{"formula": "ordered Na₀.₅Li₀.₅AlSe₂", "sg": "P4/mmm, No. 123", "xc": "LDA", "density of states within about 0.2 eV of the Fermi level [states/eV per atom]": 0.377}
{"formula": "ZnGeN2", "sg": "R3m", "case": "at 12 GPa", "xc": "PW91", "lowest optical phonon at the zone centre (negative if imaginary) [cm⁻¹]": 111.6}